Simulation summary

an extra C atom in amorphous Ta36Si14N50, in one cell, at the most stable site, with nearby atoms Si 1.84, Ta 2.16, Ta 2.19, Ta 2.19, Ta 2.25 Å away, without zero-point energy; PBEsol on rescaled r2SCAN geometries (remark: not checked against measurements; a most stable site has a host atom moved to another place, and a lower one may have been missed; a learned potential made the glass); dissolution energy at the most stable site, per atom, with diamond as reference: -0.06 eV
one bromine atom introduced into the amorphous W$_{2}$N structure, in one cell, at the most stable site, with nearby atoms W 2.59, W 2.59, N 2.84, N 2.90, N 2.95, N 2.96, W 2.97 Å away, without zero-point energy; RPBE on rescaled r2SCAN geometries (remark: not checked against measurements; the glass itself settled at a site, which makes this unsure; a most stable site has a host atom moved to another place, and a lower one may have been missed; a learned potential made the glass); solution energy per atom at the most stable site relative to Br$_{2}$ gas: 1.70 eV
one hydrogen atom introduced into the amorphous Ru$_{70}$Ta$_{30}$ structure, averaged over supercells, no ZPE correction; PBEsol on rescaled r2SCAN geometries (remark: the same calculation in r2SCAN missed its lab check on diffusion barriers; a learned potential made the glass); solution energy per atom at the most stable site relative to H$_{2}$ gas: -0.39 eV
one helium atom introduced into the amorphous Ti$_{37}$Al$_{27}$C$_{36}$ structure, in one cell, at the most stable site, with nearby atoms Ti 1.87, Al 2.41, Al 2.48 Å away, without zero-point energy; r2SCAN (remark: not checked against measurements; a learned potential made the glass); E$_{sol}$ per atom at the most stable site, He gas reference: 1.58 eV
one bromine atom introduced into the amorphous WN structure, in one cell, at the most stable site, with nearby atoms W 2.55, W 2.73, N 2.79, N 2.81, W 2.84, N 2.88 Å away, without zero-point energy; PBEsol on rescaled r2SCAN geometries (remark: not checked against measurements; a most stable site has a host atom moved to another place, and a lower one may have been missed; a learned potential made the glass); solution energy per atom at the most stable site relative to Br$_{2}$ gas: 0.29 eV
an extra F atom in amorphous WSi2, in one cell, at the most stable site, with nearby atoms Si 1.65, Si 2.71, Si 2.72 Å away, without zero-point energy; RPBE on rescaled r2SCAN geometries (remark: not checked against measurements; a most stable site has a host atom moved to another place, and a lower one may have been missed; a learned potential made the glass); solution energy per atom at the most stable site relative to F$_{2}$ gas: -2.86 eV
one fluorine atom introduced into the amorphous Ta$_{50}$N$_{32}$O$_{18}$ structure, averaged over supercells, no ZPE correction; RPBE on rescaled r2SCAN geometries (remark: not checked against measurements; a site's energy may be too low, if the glass itself settled; a cell of the glass isn't fully settled; a most stable site has a host atom moved to another place, and a lower one may have been missed; a learned potential made the glass); solution energy per atom at the most stable site relative to F$_{2}$ gas: -3.70 eV
one chlorine atom introduced into the amorphous W$_{2}$C structure, one supercell, lowest-energy site, neighbors W 2.38, W 2.44, W 2.47, W 2.82, W 3.04, W 3.04 Å, no zero-point energy; PBEsol on rescaled r2SCAN geometries (remark: not checked against measurements; a most stable site has a host atom moved to another place, and a lower one may have been missed; a learned potential made the glass); solution energy per atom at the most stable site relative to Cl$_{2}$ gas: 1.56 eV
one boron atom introduced into the amorphous WSi$_{2}$ structure, in one cell, at the most stable site, with nearby atoms Si 1.99, Si 2.03, Si 2.04, Si 2.14, W 2.27, W 2.29 Å away, without zero-point energy; RPBE on rescaled r2SCAN geometries (remark: not checked against measurements; the glass itself settled at a site, which makes this unsure; a learned potential made the glass); solution energy at the most stable site per atom, relative to α-rhombohedral B: 0.09 eV